Simulation summary

transition-state theory on HSE06-D3(BJ)//r2SCAN+rVV10 predicts that the reaction C2H5O* → C2H4 + OH* at a full inhibitor layer of ethanol (bound by EtOH + OH* → C2H5O* + H2O; 3.4 per nm²) on OH-terminated amorphous SiO2 (4.1 OH nm⁻²) (simulation cell cross-section 1.45 nm²) (remark: r2SCAN+rVV10 missed its lab check on layers' densities and losses; one patch of a glass that a learned potential made; the slab has a lower form; with estimated vibrations) has a log10 of net reaction events per site per second at 150 °C, disregarding competing reactions of -17.9, a log10 of net reaction events per site per second at 250 °C, disregarding competing reactions of -12.1, a log10 of net reaction events per site per second at 350 °C, disregarding competing reactions of -8.1 and a log10 of net reaction events per site per second at 450 °C, disregarding competing reactions of -5.2.
transition-state theory on r2SCAN+rVV10 gives the reaction OctPO3H2 → C8H18O3P* + H* (by O-H scission, opening one of the surface's Si-N bonds; OctPO3H2 = octylphosphonic acid) on amorphous Si3N4 with 4.3 NH2 and 4.3 NH per nm² (2.33 nm² cell, gas at 10 Pa) (remark: this method missed its lab check on sticking probabilities; a higher saddle may lie on the way; its edge-sharing tetrahedra may be unusually reactive; one patch of a glass that a learned potential made; the product can fall back, so it assumes a further step that takes 1 s; the slab has a lower form) a log10 of net reaction events per site per second at 150 °C, disregarding competing reactions of 2.3, a log10 of net reaction events per site per second at 250 °C, disregarding competing reactions of 1.9, a log10 of net reaction events per site per second at 350 °C, disregarding competing reactions of -0.7 and a log10 of net reaction events per site per second at 450 °C, disregarding competing reactions of -2.9.
transition-state theory on ωB97M-V//r2SCAN+rVV10 predicts that the reaction [C5H9O2]* + Mo(CO)6 → [C5H9O2]Mo(CO)5* + CO at a full inhibitor layer of pivalic acid (bound by tBuCOOH + OH* → C5H9O2* + H2O; 3.6 per nm²), less one molecule per cell, on OH-terminated amorphous Al2O3 (7.2 OH nm⁻²) (surface cell area 1.11 nm², p = 10 Pa) (remark: not checked against measurements; one patch of a glass that a learned potential made; the slab has a lower form; with estimated vibrations) has a log10 of net reaction events per site per second at 150 °C, disregarding competing reactions of -12.8, a log10 of net reaction events per site per second at 250 °C, disregarding competing reactions of -10.4 and a log10 of net reaction events per site per second at 350 °C, disregarding competing reactions of -8.8.
transition-state theory on optB88-vdW//r2SCAN+rVV10 predicts that the reaction PhSH → SPh* + H* (by S-H scission; PhSH = benzenethiol) on bare Ru(0001) (1.01 nm² cell, gas at 10 Pa) (remark: r2SCAN+rVV10 missed its lab check on sticking probabilities; the saddle may be that of another motion) has a log10 of net reaction events per site per second at 150 °C, disregarding competing reactions of 4.4, a log10 of net reaction events per site per second at 250 °C, disregarding competing reactions of 4.3, a log10 of net reaction events per site per second at 350 °C, disregarding competing reactions of 4.3 and a log10 of net reaction events per site per second at 450 °C, disregarding competing reactions of 4.3.
transition-state theory on r2SCAN+rVV10 gives the reaction HfCp2Cl2 → Hf(C5H5)2Cl* + Cl* (HfCp2Cl2 = dichlorobis(cyclopentadienyl)hafnium) on bare Mo(110) slab (surface cell area 1.12 nm², p = 10 Pa) (remark: this method missed its lab check on sticking probabilities; an upper limit; no saddle was found; with estimated vibrations) a log10 of net reaction events per site per second at 150 °C, disregarding competing reactions of 4.1, a log10 of net reaction events per site per second at 250 °C, disregarding competing reactions of 4.1, a log10 of net reaction events per site per second at 350 °C, disregarding competing reactions of 4.0 and a log10 of net reaction events per site per second at 450 °C, disregarding competing reactions of 3.7.
transition-state theory on rev-vdW-DF2//r2SCAN+rVV10 gives the reaction Mo(CO)6 → Mo(CO)5* + CO on OH-terminated amorphous HfO2 (6.7 OH nm⁻²) (surface cell area 1.19 nm², p = 10 Pa) (remark: this method missed its lab check on sticking probabilities; one patch of a glass that a learned potential made) a log10 of net reaction events per site per second at 150 °C, disregarding competing reactions of -7.7, a log10 of net reaction events per site per second at 250 °C, disregarding competing reactions of -6.3, a log10 of net reaction events per site per second at 350 °C, disregarding competing reactions of -5.3 and a log10 of net reaction events per site per second at 450 °C, disregarding competing reactions of -4.5.
transition-state theory on optB88-vdW//r2SCAN+rVV10 gives the reaction Hf(MeCp)2Me(OMe) → Hf(MeCp)2(OMe)* + Me* (Hf(MeCp)2Me(OMe) = methoxo(methyl)bis(methylcyclopentadienyl)hafnium) at a full inhibitor layer of trimethoxy(propyl)silane (bound by Si(nPr)(OMe)3 → SiC5H13O2* + CH2O* + ½ H2; 2.0 per nm²), less one molecule per cell, on bare W(110) slab (surface cell area 1.48 nm², p = 10 Pa) (remark: not checked against measurements; from a constrained structure, not a true saddle; other bonds change too; the product can fall back, so it assumes a further step that takes 1 s; the reference layer relaxed to a lower form; with estimated vibrations) a log10 of net reaction events per site per second at 150 °C, disregarding competing reactions of -3.7, a log10 of net reaction events per site per second at 250 °C, disregarding competing reactions of -3.8 and a log10 of net reaction events per site per second at 350 °C, disregarding competing reactions of -5.9.
transition-state theory on r2SCAN+rVV10 gives the reaction Hf(NEtMe)4 → Hf(NEtMe)3* + NEtMe* (Hf(NEtMe)4 = tetrakis(ethylmethylamido)hafnium) at a full inhibitor layer of acetic acid (bound by AcOH → C2H3O2* + ½ H2; 6.7 per nm²), less one molecule per cell, on bare Cu(111) slab (surface cell area 1.48 nm², p = 10 Pa) (remark: not checked against measurements; the inhibitors move aside, over an unknown barrier; with estimated vibrations) a log10 of net reaction events per site per second at 150 °C, disregarding competing reactions of -12.4, a log10 of net reaction events per site per second at 250 °C, disregarding competing reactions of -11.2 and a log10 of net reaction events per site per second at 350 °C, disregarding competing reactions of -10.3.